{"formula": "Sn2SSe3", "case": "atomically thin sheet", "xc": "DFT (PBE)", "remark": "doubtful", "conduction band minimum below the vacuum level [eV]": 5.23}
{"formula": "BaCaZr2O6", "sg": "No. 123", "xc": "DFT (PBE)", "a [Å]": 4.180, "c lattice constant [Å]": 8.357, "ρ [g cm⁻³]": 5.183, "mean nearest-neighbor separation [Å]": 2.247}
{"formula": "gamma-TaNO", "xc": "DFT (PBEsol)", "E_f [eV atom⁻¹]": -2.00}
{"formula": "CdZn3S3Se", "sg": "No. 156", "xc": "PBE+D3(BJ)", "remark": "doubtful: it includes the strain energy of another functional's geometry", "E_f [eV atom⁻¹]": -0.75}